{"compound": "Nb2O5 (amorphous)", "system": "reaction Nb-O + HCl → Nb-Cl + H-O of one molecule with one Nb-O bond, at one 1.9 Å bond picked as typical, with the attacked Nb bonded to 6 O, and the leaving O to 3 Nb at angles of 106° and 131° to the bond, before the molecule comes", "method": "r2SCAN+rVV10", "remark": "a learned potential made the glass", "net Bader charge of the niobium atom under attack [e]": 2.82, "Bader charge on the leaving O atom [e]": -1.20}